Calculated properties

crystal  space group  method  result
SrRh2Zn  R-3m  r2SCAN  L* 72; CIE 1976 a* coordinate 2; CIE b* 2; metric chroma C*ab 3
CaP4O11  Cmce  r²SCAN shifted to the HSE06 gap  direct-transition absorption onset at α = 1 × 10⁴ cm⁻¹ 8.24 eV; calculated absorption threshold measured from the band-gap energy 0.83 eV; direct-transition absorption onset at α = 10 × 10⁴ cm⁻¹ 9.30 eV; linear absorption coefficient (direct transitions, 589 nm) 0.00 per μm; ideal solar cell efficiency η (thickness L = 0.5 μm, direct absorption) 0.0 %